DFT results

At the rMS-RPBEl level, Mg₄Co (001) (C2/c) (11.7 Å film) shows a magnetic moment of 0.20 Bohr magnetons per atom.